Compound & System & Method & Remark & Band position (harmonic approximation) [cm-1] \\
\hline
amorphous SiO2 surface with 4.1 OH groups per nm² & band of the bend of OH bonded to Si (mixed with the motion of the slab's own bonds; the lower in wavenumber of 2 such; one mode per cell) at the reacting site before the step O-H* + Si(nPr)Cl3 → O-Si(nPr)Cl2* + HCl, 1.5 nm² cell & r²SCAN+rVV10 & such values missed their lab check in r2SCAN+rVV10; one small patch, and a learned potential made the glass; less sure, as it couples to atoms that were held & 830 \\